When Sc2InGaO6 [R3] (+0.5% biaxial strain in the (0001) plane) is calculated with LDA, the ΔE vs. the undeformed cell is 0.642 meV per atom and the average in-plane normal stress (+ tensile, − compressive) is 1.837 GPa. When SnWO5 [I4mm] is calculated with PET-OMAD-S (machine-learned potential), the lowest optical-branch frequency at the BZ center (negative for an imaginary mode) is -155.4 cm-1. When Co1 Fe2 Pd1 [P4/mmm, tetragonal] is calculated with PBEsol, the mean density of states in a window of roughly ±0.2 eV centred on EF is 0.754 states/eV per atom, the mean Fermi speed is 3.308 10⁵ m/s, the spin polarization ratio near the Fermi energy is -60.89 % and the largest atomic spin magnetic moment is 2.792 μB. When Al1 B2 N3 [Cm, monoclinic] is calculated with mBJ (remark: doubtful), the directionally averaged hole effective mass (harmonic mean) is 1.142 m₀. We ran PBE on Cl3 K2 Na1 [P-3m1, trigonal] (+1.5% biaxial strain in the (0001) plane) and found that its cell volume per atom is 29.3 Å^3/atom. When MoSe3 [Pm-3m] is calculated with PBE, the E_f is 0.14 eV/atom. We ran PBE+D3(BJ) on Pt1 S4 Sn1 [P2/m, monoclinic] (+1% biaxial strain in the (001) plane) and found that its maximum first-shell S–neighbour separation r_max is 2.586 Å and its strain perpendicular to the (001) plane is -0.406 %. We ran MACE-MPA-0 (machine-learned potential) on Ge1 In2 Mg1 O6 [P-6m2, hexagonal] and found that its bulk modulus K is 139 GPa. When Mg3 Pb1 S2 Se2 [Cmmm, orthorhombic] is calculated with AM05, the computed minimum direct energy gap is 2.187 eV. We ran SevenNet-l3i5 (machine-learned potential) on Ir3 Si1 [Pm-3m, cubic] and found that its longitudinal sound velocity vl (polycrystalline) is 5.113 km/s, its transverse sound velocity vt of the polycrystalline aggregate is 2.267 km/s and its θD^el is 315.9 K. When Bi2CdS4 [I-42d] (at 4 GPa) is calculated with PBE, the volumetric change is -8.939 %. We ran RPBE on PdNi7Si8 [Cm] (-3% biaxial strain in the (001) plane) and found that its mean density of states in a window of roughly ±0.4 eV centred on EF is 0.308 states/eV per atom. When a 2D sheet of manganese iodide is calculated with HSE06 (remark: not the ground state), the largest atomic spin magnetic moment is 4.524 μB. We ran PBE on BiIn2GaSe6 [R3] and found that its directionally averaged hole effective mass (harmonic mean) is 0.586 m₀. When Ge1 Hf1 O8 Si1 Zr1 [I-4, tetragonal] (+0.8% biaxial strain in the (001) plane) is calculated with HSE06@PBE, the computed E_gap is 6.03 eV. We ran LDA on C7 Ge1 Si6 Sn2 [P3m1, trigonal] (+2.4% biaxial strain in the (0001) plane) (remark: doubtful) and found that its ΔE vs. the undeformed cell is 15.88 meV per atom. We ran optB88-vdW on hexagonal close-packed silver (+1.2% biaxial strain in the (10-10) plane) (remark: doubtful) and found that its ΔE vs. the undeformed cell is 2.665 meV per atom. When Na1 S2 Sm1 [P4/mmm, tetragonal] is calculated with PBE, the mean density of states in a window of roughly ±0.2 eV centred on EF is 1.649 states/eV per atom, the mean Fermi speed is 0.806 10⁵ m/s, the spin polarization ratio near the Fermi energy is 99.58 % and the largest atomic spin magnetic moment is 5.169 μB. When N2 Nb1 V1 [P3m1, trigonal] (+2% uniaxial strain along [1-100]) is calculated with PET-MAD-S 1.6 (machine-learned potential), the cell volume per atom is 11.9 Å^3/atom. When K2TaNbO6 [C2] is calculated with r2SCAN, the computed minimum direct energy gap is 4.271 eV. We ran PET-MAD-S 1.6 (machine-learned potential) on As2 Mg1 Na2 Zn1 [P-4m2, tetragonal] and found that its C44 is 27.18 GPa. When AlBNAs [Pmm2] is calculated with PBEsol, the E_f is -0.29 eV/atom. We ran PBEsol on Mo7Rh [Amm2] and found that its density ρ is 10.53 g/cm^3, its average nearest-neighbor distance is 2.598 Å, its a is 2.598 Å, its cell length b is 9.220 Å, its unit-cell edge length c is 10.20 Å and its mean Mo-site bond distance (CN = 12) is 2.800 Å. When Mo1 Nb1 [R-3m, rhombohedral] is calculated with MACE-MPA-0 (machine-learned potential), the cell volume per atom is 17.2 Å^3/atom. When Ge4 Pb3 Si1 [P-43m, cubic] is calculated with PET-MAD-S 1.6 (machine-learned potential), the lowest optical-branch frequency at the BZ center (negative for an imaginary mode) is 35.41 cm-1. We ran PBEsol on Ba2 Cl1 P1 [R-3m, rhombohedral] (+0.8% uniaxial strain along [11-20]) and found that its lowest optical-branch frequency at the BZ center (negative for an imaginary mode) is 74.15 cm-1. When Al1 La2 O6 Sc1 [Fm-3m, cubic] is calculated with r2SCAN, the computed E_gap is 3.67 eV. When Ge1 O8 Sn3 [Cm, monoclinic] is calculated with PBE, the mean first-shell distance ⟨R⟩ for the Sn site is 2.058 Å. We ran PBE on Cr1 O6 W1 [P4/mmm, tetragonal] (at 12 GPa) and found that its mean density of states in a window of roughly ±0.2 eV centred on EF is 0.384 states/eV per atom. We ran SevenNet-0 (machine-learned potential) on C1 Cr2 N1 Ti4 [P-3m1, trigonal] and found that its cell volume per atom is 12.5 Å^3/atom. When a sheet of BiGaSeTe2 (on the lattice of BiSbSeTe2) is calculated with r2SCAN, the electron affinity is 4.34 eV. When Pb2 S1 Se1 [P4/nmm, tetragonal] is calculated with TPSS (remark: doubtful: it includes the strain energy of another functional's geometry), the E_f is -0.58 eV/atom.